Computed values

With r2SCAN + SOC, we obtain for C2H5NO in R3c a VB spin splitting of 0.00 meV and a spin-splitting energy ΔE (CB) of 0.00 meV.